Computed values

Crystal  Space group  System  Functional  Remark  Result
Mo3Rh2Co  P-6m2, #187  under an applied pressure of 8 GPa  DFT (LDA)  -  net moment 0.05 μB per atom
OF2  I41/amd  -  HSE06+D3  doubtful: two programs disagree under rVV10  calculated smallest direct gap 6.055 eV
L12 PtCo3  -  -  DFT-PBEsol  -  elastic constant C12 193.5 GPa; elastic constant C44 164.4 GPa; largest spin moment on one atom 1.729 μB; Poisson's ratio (Hill average) 0.294; longitudinal speed of sound in a polycrystal 5.414 km/s; transverse speed of sound in a polycrystal 2.923 km/s
Hf2MoN3  Immm  -  DFT-PBEsol  -  volume 10.9 Å³ per atom
SbGa3N3As  Cm, #8  -  DFT-PBEsol  -  energy of formation 0.06 eV per atom
ZrScSb  P4/nmm, #129  -  TM  doubtful: it includes the strain energy of another functional's geometry  energy of mixing from Sc2Sb and Zr2Sb in the P4/nmm structure 50.99 meV/atom
Co2Al2Si  P-3m1, #164  uniaxial ε_[0001] = +2%, ε⊥ = 0  DFT (LDA)  -  density of states within about 0.2 eV of the Fermi level 0.592 states/eV per atom; energy relative to the unstrained cell 4.589 meV/atom; uniaxial stress, positive in tension 5.912 GPa
CaMgLaGa  F-43m, #216  -  PBEsol+D3  without LO-TO splitting  top optical phonon 221 cm⁻¹
β-Ge3N4  P6_3/m, #176  biaxially strained by -1% in the (10-10) plane  DFT-PBEsol  -  volume 12.2 Å³ per atom
TaMo2  Cmmm  -  DFT-PBEsol  -  resistivity at 300 K 4.3 μΩ cm
Mg4InGaBi2N8  Pm, #6  -  DFT-r2SCAN  without LO-TO splitting  top optical phonon 638 cm⁻¹
PbZrO3  Imma, #74  -  DFT-r2SCAN  -  calculated smallest direct gap 2.695 eV
Li4SrN2  I4_1/amd, #141  -  PET-OMAD-S (machine-learned potential)  -  shear modulus (Hill average) 34.50 GPa; Young's modulus (Hill average) 86.03 GPa; elastic constant C11 151.6 GPa; elastic constant C12 9.85 GPa; elastic constant C13 11.30 GPa; elastic constant C33 141.6 GPa
LuNbS4  I41/a  -  DFT-PBEsol  doubtful: two programs disagree under PBEsol  hole mass (harmonic mean over directions) 1.133 m_e
Ti2IrSi2  Immm, #71  -  PET-OMat-S (machine-learned potential)  -  energy of formation -0.84 eV per atom
Hf2PdN  P6_3/mmc, #194  -  DFT-HSE06  -  density of states within about 0.2 eV of the Fermi level 0.509 states/eV per atom
PdTeSe  Pmn2_1, #31  -  DFT-r2SCAN  -  energy of formation -0.29 eV per atom
ZnPb3S3Se  R3m, #160  -  BEEF-vdW  -  volume 26.9 Å³ per atom
Li7AgO4  P-43m, #215  -  DFT-HSE06  doubtful: it includes the strain energy of another functional's geometry  energy of mixing from Li2O and Ag2O in the Fm-3m structure 85.14 meV/atom
NbRuCu  I4mm  -  optB88-vdW  -  density of states within about 0.2 eV of the Fermi level 0.752 states/eV per atom; mean Fermi velocity 2.119 10⁵ m/s
HfZr4Zn  P4/mmm, #123  -  optB88-vdW  doubtful: it includes the strain energy of another functional's geometry  energy of formation -0.07 eV per atom
TiOs2Sn  Fm-3m, #225  -  DFT-HSE06  -  lowest optical phonon at the zone centre (negative if imaginary) 185.1 cm⁻¹
MnCoNiMg  F-43m  -  r2SCAN+rVV10  -  volume 12.5 Å³ per atom
RbKCaSnO4  P2/m  +3% biaxial strain in the (001) plane  HISS  -  calculated band gap 4.39 eV